Calculated properties

Nb2Rh2B3 in Pc was studied in r²SCAN, where its total magnetic moment per atom equals 0.00 Bohr magnetons per atom.
Within r²SCAN+rVV10, CrSiTeO7 in P1, triclinic is found to have a mean atomic volume of 12.2 Å³/atom.
Within r²SCAN+rVV10, Th2PON in P3m1, trigonal is found to have a calculated density of 9.09 g/cm³ and a cohesive energy of 7.38 eV per atom.
Within r²SCAN+rVV10, Cs12Pb12B12Se37 in P1, triclinic is found to have a mean atomic volume of 31.5 Å³/atom.
Sc2VON2 in Immm, orthorhombic was studied in the RPA on formation and cohesion (on r²SCAN's orbitals), where its E_f (RPA) equals -2.15 eV per atom.
Within r²SCAN, Cs4Bi3O2F15 in Pmm2 is found to have an E_f of -2.27 eV per atom.
The (010) facet of NiIrO4 in Cmmm, orthorhombic was studied in r²SCAN, where its surface energy per unit area equals 0.77 J/m2.
Within r²SCAN, ordered KHg0.5Zn0.5H2 in I-42m, tetragonal is found to have an E_f of -0.21 eV per atom.
BP3N6 in C2, monoclinic was studied in r²SCAN, where its calculated density equals 3.23 g/cm³, its energy above the lowest-energy combination of other phases equals 337 meV/atom and its cohesive energy equals 4.78 eV per atom.
Within r²SCAN+U, Gd3TiO6 in Ia-3 is found to have a computed band-gap energy of 1.43 eV.
Within r²SCAN+rVV10, BiSc2O5 in P1, triclinic is found to have a calculated density of 6.12 g/cm³, an energy above the lowest-energy combination of other phases of 56 meV/atom and a cohesive energy of 5.98 eV per atom.
Within r²SCAN, the (111) surface of V3MnC2 in Pc is found to have a surface energy per unit area of 2.72 J/m2.